At the r2SCAN molecular dynamics level, the recoil ejection of N from the surface of clean Cu(111) surface after addition of 4.6 N/nm² (N atom 0.03 Å below the topmost atom, with 4 N-Cu bonds to the surface, 5.551 eV recoil along the outward surface normal, 0.66 nm² cell, 0 K, single trajectory) shows a normal kinetic energy of the N atom at 6.31 fs of 4.66 eV, a normal kinetic energy of the N atom at 13.8 fs of 2.65 eV, a normal kinetic energy of the N atom at 24.16 fs of 1.34 eV, a normal kinetic energy of the N atom at 35.41 fs of 0.87 eV, a normal kinetic energy of the N atom at 51.41 fs of 0.61 eV and a normal kinetic energy of the N atom at 71.06 fs of 0.50 eV.